DFT results

A gallium-on-titanium substitution (Ga$_\text{Ti}$) in Ti(SeO$_3$)$_2$ [P2$_1$/c] was studied in r2SCAN with HSE06 band edges, where its emission bandwidth at 300 K for electron capture by a center of charge 0 equals 0.72 eV.

Within hybrid DFT (HSE06), the (011) surface of ZnSnAsP [I212121] (ending in half a plane of As over Zn, from the bulk band edges) is found to have a conduction band minimum below the vacuum level of 3.72 eV.

The arsenic vacancy (V$_\text{As}$) in CuAu-ordered Ga$_2$AsP was studied in r2SCAN with HSE06 band edges, where its emission bandwidth at 300 K for electron capture by a center of charge +1 equals 0.34 eV.

Within r2SCAN with HSE06 band edges, the oxygen vacancy (V$_\text{O}$) in Pb(OH)I [Pnma] (chemical potential limit: equilibrium with host decomposition phases) is found to have a formation energy for E$_F$ in the middle of the band gap of 1.49 eV.